Computed values

HLE17 gives monoclinic Ba2CCl2N2 in C2/m (on the lattice of Eu2CN2Cl2) a harmonic mean of the directional hole effective masses of 4.555 m₀.
LDA gives orthorhombic Pb5Sn2Te7 in Immm (remark: doubtful) a harmonic mean of the directional hole effective masses of 0.081 m₀.